Q: What does r²SCAN give for CaYAlTiO6 in Pc, no. 7?
A: The formation energy per atom is -3.53 eV per atom.

Task: estimate the r²SCAN result for Na2Zr9C6O6 in C2/m.
Answer: magnetic moment 0.00 μB/atom